Computed values

tetragonal KHI2 [I4/mcm, No. 140] ((001)-plane biaxial strain: +1.5%) was studied in PBEsol+D3(BJ), where its calculated smallest direct gap equals 3.914 eV.